DFT results

At the r²SCAN+rVV10 level, a 5-layer stack of InSe in AbbA BccB CaaC BccB AbbA stacking (sites lettered from the bottom, anions in capitals) (remark: not checked against measurements) shows an E_CBM at Γ w.r.t. the vacuum above the top surface of -4.581 eV, a proportion of the conduction-band-edge state localised in layer 1 from the bottom of 13 %, a proportion of the conduction-band-edge state localised in layer 2 from the bottom of 23 %, a proportion of the conduction-band-edge state localised in layer 3 from the bottom of 28 %, a proportion of the conduction-band-edge state localised in layer 4 from the bottom of 23 % and a proportion of the conduction-band-edge state localised in layer 5 from the bottom of 13 %.